DFT results

Task: estimate the rev-vdW-DF2 result for the band of the skeletal bend at O bonded to C and Hf (mixed with the skeletal bend at Hf bonded to five O; rock of CH3 bonded to C; 2 modes per cell) at the reacting site after the step O-H* + Hf(OEt)4 → O-Hf(OEt)3* + EtOH on α-cristobalite SiO2(101) with 4.9 single silanols per nm² (1.6 nm² cell) (remark: such values missed their lab check in r2SCAN+rVV10; the product may have lower forms).
Answer: harmonic vibrational frequency (intensity-weighted average) 421 1/cm